DFT results

- 5-layer stack of WSe2 in AbA CaC AbA BaB AbA stacking, sites labeled bottom to top, uppercase for anions and lowercase for cations: r2SCAN+rVV10 lattice constant (fixed at the monolayer value) 3.303 Å
- gas-phase reaction CH3C(CH2)NC(CH3)NCCH2 → CH3C(NH)NCCH2 + CH2CCH2: CCSD(T)//PBE0-D3(BJ) (remark: not checked against measurements) ΔrH(298 K) 136.8 kJ mol⁻¹